CeNpBr6 (C2/m, monoclinic) by r²SCAN+rVV10 -> nearest neighbours (Np–Br) 2.88 Å, nearest neighbours (Ce–Br) 2.90 Å